Simulation summary

| Crystal | Case | Theory | Remark | E_elec(PC) rel. to isolated reactants [kJ mol⁻¹] |
|---|---|---|---|---|
| Ge–Ge bond scission by aqueous OH⁻ in Ge(GeH3)(SiH3)(OH)-GeH3 (SiGe cluster model) | with 3 extra explicit water molecules and 1 M etchant, via an associative route | ωB97M-V/SMD//B3LYP-D4 | this method missed its lab check | -41.4 |
| aqueous cleavage of the Si-N bond of Si(NH2)3-NHSiH3 (a cluster model of silicon nitride) by acetic acid | with 3 extra explicit water molecules and 1 M etchant, via an associative route | ωB97M-V/SMD//B3LYP-D4 | this method missed its lab check | -104.5 |
| H3PO4-induced splitting of the Si–N bond in a water-solvated silicon nitride cluster (Si(NH2)2F-NH2) | with 3 extra explicit water molecules and 1 M etchant, via an associative route | ωB97M-V/SMD//B3LYP-D4 | this method missed its lab check | -210.5 |
| cleavage of the Si–N bond in the silicon nitride model cluster Si(NH2)2F-NHSiH3 by aqueous OH⁻ in the presence of N(CH3)4⁺ | 3 extra explicit H2O, [preassociated etchant] = 1 M, associative mechanism | ωB97M-V/SMD//B3LYP-D4 | this method missed its lab check | -101.2 |
| aqueous cleavage of the Si-N bond of Si(OH)3-NH2 (a cluster model of silicon nitride) by NH2OH (by its O) | with 3 extra explicit water molecules and 1 M etchant, via an associative route | ωB97M-V/SMD//B3LYP-D4 | this method missed its lab check | -79.3 |
| wet-etch step in which H2SO4 in water breaks the Si-O bond of the SiO2 cluster model Si(OH)2F-OSi(OH)3 | 3 extra explicit H2O, [preassociated etchant] = 1 M, associative mechanism | ωB97M-V/SMD//B3LYP-D4 | this method missed its lab check | -37.4 |
| reaction Si(OH)2F-OSi(OH)3 + HF + CH3COOH (aq, Si-O cleavage, SiO2 cluster model) | 3 extra explicit H2O, [preassociated etchant] = 1 M, associative mechanism | ωB97M-V/SMD//B3LYP-D4 | this method missed its lab check | -61.9 |
| the aqueous cleavage of the Si-H bond of Si(OH)F2-H by OH⁻ | 3 further explicit waters, etchant at 1 mol/L, associative path | ωB97M-V/SMD//B3LYP-D4 | this method missed its lab check | -192.9 |